Computed values

Ti6VO12 (R-3), gap: HSE06, wavelength: 193, period: 80, width: 24, height: 150 by Meep, on r2SCAN -> extinction ratio of the wire-grid polariser at a wavelength of 193 nm 55.5 dB, transmittance of the wire-grid polariser at a wavelength of 193 nm 32 %
InBaAs (Pnma, orthorhombic) by Meep, on r2SCAN+rVV10 -> extinction ratio of the wire-grid polariser at a wavelength of 193 nm 12.1 dB, transmittance of the wire-grid polariser at a wavelength of 193 nm 26 %
Zr₂Ca₃O₇ (Cmcm, orthorhombic) by Meep, on r2SCAN with the gap of HSE06 -> extinction ratio of the wire-grid polariser at a wavelength of 193 nm 14.8 dB, transmittance of the wire-grid polariser at a wavelength of 193 nm 28 %
zincochromite (Cr₂ZnO₄) by Meep, on r2SCAN with the gap of HSE06 -> extinction ratio of the wire-grid polariser at a wavelength of 193 nm 9.1 dB, transmittance of the wire-grid polariser at a wavelength of 193 nm 55 %
MnNi15Zn4 (P4/mmm) by Meep, on r2SCAN -> extinction ratio of the wire-grid polariser at a wavelength of 193 nm 13.5 dB, transmittance of the wire-grid polariser at a wavelength of 193 nm 26 %
Dy3Mg8 (R-3m) by Meep, on r2SCAN -> extinction ratio of the wire-grid polariser at a wavelength of 193 nm 3.0 dB, transmittance of the wire-grid polariser at a wavelength of 193 nm 25 %
Cu₅Pd₂Mn (Pbam, orthorhombic) by Meep, on r2SCAN -> extinction ratio of the wire-grid polariser at a wavelength of 193 nm 11.3 dB, transmittance of the wire-grid polariser at a wavelength of 193 nm 24 %
Ni₅Fe₇ (Cmmm, orthorhombic) by Meep, on r2SCAN -> extinction ratio of the wire-grid polariser at a wavelength of 193 nm 10.3 dB, transmittance of the wire-grid polariser at a wavelength of 193 nm 24 %
ZnBa₄O (Cmcm, orthorhombic) by Meep, on r2SCAN -> extinction ratio of the wire-grid polariser at a wavelength of 193 nm 0.0 dB, transmittance of the wire-grid polariser at a wavelength of 193 nm 15 %
V₃Sr₂O₉ (Cc, monoclinic) by Meep, on r2SCAN+U with the gap of HSE06 -> extinction ratio of the wire-grid polariser at a wavelength of 193 nm 41.7 dB, transmittance of the wire-grid polariser at a wavelength of 193 nm 27 %
Zn₂RhBa₃ (Cmcm, orthorhombic) by Meep, on r2SCAN -> extinction ratio of the wire-grid polariser at a wavelength of 193 nm 5.2 dB, transmittance of the wire-grid polariser at a wavelength of 193 nm 18 %
Ti3GaC (Cmcm) by Meep, on r2SCAN -> extinction ratio of the wire-grid polariser at a wavelength of 193 nm 22.4 dB, transmittance of the wire-grid polariser at a wavelength of 193 nm 33 %
InBa₃O (Pm-3m, cubic) by Meep, on r2SCAN -> extinction ratio of the wire-grid polariser at a wavelength of 193 nm 2.7 dB, transmittance of the wire-grid polariser at a wavelength of 193 nm 20 %
Sr₅Si₂P (I4/mcm, tetragonal) by Meep, on r2SCAN -> extinction ratio of the wire-grid polariser at a wavelength of 193 nm 10.9 dB, transmittance of the wire-grid polariser at a wavelength of 193 nm 23 %
orthorhombic CrVO4 (Cmcm) by Meep, on r2SCAN+U with the gap of HSE06 -> extinction ratio of the wire-grid polariser at a wavelength of 193 nm 35.2 dB, transmittance of the wire-grid polariser at a wavelength of 193 nm 24 %
Cu2GaAlSe2S2 (C2) by Meep, on r2SCAN with the gap of HSE06 -> extinction ratio of the wire-grid polariser at a wavelength of 193 nm 36.1 dB, transmittance of the wire-grid polariser at a wavelength of 193 nm 21 %
pyrite-type Bi₂Pt (Pa-3, cubic) by Meep, on r2SCAN -> extinction ratio of the wire-grid polariser at a wavelength of 193 nm 11.4 dB, transmittance of the wire-grid polariser at a wavelength of 193 nm 27 %
GaZnPr (P6₃/mmc, hexagonal) by Meep, on r2SCAN -> extinction ratio of the wire-grid polariser at a wavelength of 193 nm 13.1 dB, transmittance of the wire-grid polariser at a wavelength of 193 nm 29 %
Rb2MoO4 (Pnma) by Meep, on r2SCAN+U with the gap of HSE06 -> extinction ratio of the wire-grid polariser at a wavelength of 193 nm 32.6 dB, transmittance of the wire-grid polariser at a wavelength of 193 nm 23 %
NaRh6Sb4 (P-6m2) by Meep, on r2SCAN+rVV10 -> extinction ratio of the wire-grid polariser at a wavelength of 193 nm 20.4 dB, transmittance of the wire-grid polariser at a wavelength of 193 nm 27 %
Sc₃Te₂Se₂ (C2/m, monoclinic), gap: HSE06, wavelength: 193, period: 100, width: 30, height: 150 by an index that was given by hand (remark: with an index that was given by hand) -> extinction ratio of the wire-grid polariser at a wavelength of 193 nm 18.6 dB, transmittance of the wire-grid polariser at a wavelength of 193 nm 28 %, refractive index n of the film at 193 nm 1.53, k_film(193 nm) 1.83
YPtGa (Pnma) by Meep, on r2SCAN -> extinction ratio of the wire-grid polariser at a wavelength of 193 nm 18.3 dB, transmittance of the wire-grid polariser at a wavelength of 193 nm 27 %
orthorhombic Cr₃C₂ by Meep, on r2SCAN -> extinction ratio of the wire-grid polariser at a wavelength of 193 nm 24.2 dB, transmittance of the wire-grid polariser at a wavelength of 193 nm 34 %
Cd6In (P4/mmm) by Meep, on r2SCAN -> extinction ratio of the wire-grid polariser at a wavelength of 193 nm -4.4 dB, transmittance of the wire-grid polariser at a wavelength of 193 nm 19 %